Computed values

[ωB97M-V/SMD//B3LYP-D4] first intermediate (INT1) of NH3-promoted hydrolytic Si–N scission in the SiN_x model cluster SiH(OH)2-NHSiH3 in water, 3 further explicit waters, etchant at 1 mol/L, associative path; at this point: adduct: Wiberg index of the scissile Si–N bond to the leaving group = 0.70, central Si atomic charge (IAO) = 1.57 e, IAO charge on the leaving N = -1.17 e
[PBEsol on r2SCAN+rVV10 geometries] free-standing (-111) slab of monoclinic (P21/c) ZrO2 with 6 cation layers, with 2 H2O taken up on each face, doped with 1 Sr for Zr and 1 O vacancy per 44 Å² cell, dopants in the second cation layer (remark: not checked against measurements; sensitive to the arrangement of H): change in E_vac(dopant side) − E_vac(far side) due to doping = -0.56 eV